Calculated properties

Crystal; Space group; Method; Site-projected magnetic moment of Fe [μB]
CrFeGe; No. 164; r²SCAN; 1.50